First-principles data

1. In2AlAs3 (indium aluminum arsenide) (C2), (100) face, 18.9 Å thick film: BLYP ionisation energy 4.7 eV
2. TaMn2S6 (tantalum manganese sulfide) (C2/m): r2SCAN+rVV10 electronic DOS in a window of about ±0.4 eV centered on the Fermi energy 0.414 states/eV per atom, spin polarization near the Fermi level -24.45 %, maximum local spin moment 2.833 μB
3. intermetallic TiPt9Pd2 (P4/mmm), Pd-site Ag (Ag_Pd), sublattice concentration 1/4: r2SCAN electronic DOS in a window of about ±0.4 eV centered on the Fermi energy 0.980 states/eV per atom
4. Hf3ZrC4 (P4/mmm), Ta substituting for Hf (site 1 of 2), 1 in 12: r2SCAN+rVV10+SOC (remark: doubtful: it includes the strain energy of another functional's geometry) substitution energy 0.4 eV
5. Ba2In2Bi2P (barium indium bismuth phosphide) (C2/m), (010) face, 6.5 Å thick film: PET-OMAD-S (machine-learned potential) surface energy per unit area 0.6 J/m2
6. Sn2Si3C4Ge (Imm2), (010) surface, 5.1 Å film: r2SCAN theoretical band gap E_g 0.0 eV
7. CN (Pnnm), Ga substituting for N, 1 in 24: LDA (remark: doubtful: it includes the strain energy of another functional's geometry) substitution energy 6.5 eV
8. intermetallic Ir6Zn3Al2Ga (Cmmm): HSE06 theoretical band gap E_g 0.0 eV
9. intermetallic TiNb2Al2 (P4/mbm), neutral interstitial H atom (H_i), 30-atom supercell: rev-vdW-DF2 electronic DOS in a window of about ±0.4 eV centered on the Fermi energy 0.706 states/eV per atom
10. Cd6Zn2S2AsSe5 (P3m1), far pair: WC theoretical E_LUMO − E_HOMO 0.000 eV
11. Nb3Te4 (niobium telluride) (P63/m), Nb-site Bi (Bi_Nb), sublattice concentration 1/12: PET-OMAD-S (machine-learned potential) substitution energy 2.4 eV
12. B1 yttrium monophosphide, neutral interstitial Y (Y_i), 32-atom supercell: PBEsol electronic DOS in a window of about ±0.4 eV centered on the Fermi energy 0.218 states/eV per atom